DFT (r2SCAN) run on K2O [C2/m] finished: magnetic moment = 0.00 μB/atom
r2SCAN+U run on monoclinic Mg3O5V2 [P2_1/m] finished: magnetic moment = 0.00 μB/atom
DFT (r2SCAN) run on YGaMoO6 [P21/c] finished: magnetic moment = 0.00 μB/atom
DFT (r2SCAN) run on β1-AlCu3 [Fm-3m] finished: magnetic moment = 0.00 μB/atom
r2SCAN+U run on Mn3WO6 [R3] finished: magnetic moment = 0.50 μB/atom
r2SCAN+rVV10 run on Rh2SiSe5 [Pnnm] finished: magnetic moment = 0.00 μB/atom
DFT (r2SCAN) run on monoclinic Bi2CaO6Si [P2_1/c] finished: magnetic moment = 0.00 μB/atom
r2SCAN+U run on monoclinic LaO6V3 [C2/m] finished: magnetic moment = 0.20 μB/atom
DFT-PBEsol run on orthorhombic Au3HgNb2V10 [Pmmm] (remark: the magnetic order is undecided) finished: magnetic moment = 0.17 μB/atom
r2SCAN+rVV10 run on Ag2MnSnTe4 [I-42m] finished: magnetic moment = 0.00 μB/atom
r2SCAN+U+rVV10 run on CuFeO(OH)2F [P21/m] finished: magnetic moment = 0.00 μB/atom
DFT (r2SCAN) run on cubic AlRuSc2 [Fm-3m] finished: magnetic moment = 0.00 μB/atom